* β-Si3N4(0001) surface terminated with 6.0 NH2 and 6.0 NH per nm², band of the Hf-N stretch of N bonded to two C and Hf (mixed with the torsion of CH3 bonded to N; one mode per cell) at the reacting site after the step N-H* + HfCp(NMe2)3 → N-Hf(C5H5)(NMe2)2* + HNMe2, cell area 1.5 nm²: r2SCAN+rVV10 (remark: the product may have lower forms; less sure, as it couples to atoms that were held) relative contribution of the named vibration to the band 43 %
* amorphous SiO2 surface with 4.1 OH groups per nm², band of the rock of CH3 bonded to Si (mixed with the antisymmetric Si-C stretch of CH3 bonded to Si; the 3rd highest in wavenumber of 3 such; one mode per cell) at the reacting site before the step O-H* + O-SiMe2(NMe2)* → (O)2SiMe2* + HNMe2 (earlier: SiMe2(NMe2)2 binds at O-H and loses NMe2 as HNMe2), cell area 1.5 nm²: r2SCAN+rVV10 (remark: one small patch, and a learned potential made the glass) relative contribution of the named vibration to the band 65 %
* bare Si(001)-2×1, band of the wag of H bonded to Ge and Si (mixed with the torsion of GeH2 bonded to Ge; one mode per cell) at the reacting site after the step Ge2H6(g) → Ge2H5* + H* (at neighbouring atoms of two dimers in one row (bare Si and bare Si)), cell area 2.4 nm²: r2SCAN+rVV10 (remark: the product may have lower forms) relative contribution of the named vibration to the band 56 %
* hydroxylated α-Al2O3(0001), with 15.3 bridging OH per nm², band of the rock of CH3 bonded to Si (mixed with the bend of OH bonded to two Al; the 2nd highest in wavenumber of 3 such; 2 modes per cell) at the reacting site after the step O-H* + SiMe3Cl → O-SiMe3* + HCl, 1.4 nm² cell: r2SCAN+rVV10 (remark: the product may have lower forms) relative contribution of the named vibration to the band 51 %